r2SCAN predicts that type-IV clathrate Si has an electron effective mass in the ab plane of 0.40 m₀ and an effective electron mass in the c direction of 0.88 m₀. In the lab, Si (phase not stated) shows an electron mass of 0.19 m_e (light electrons (smaller of two masses)).

r²SCAN+rVV10 gives K₂NiTiSe₄ (C2/c) a formation energy relative to the convex hull of 38 meV/atom, a cohesive energy (E_coh) of 3.95 eV per atom and a calculated density of 3.68 g cm⁻³.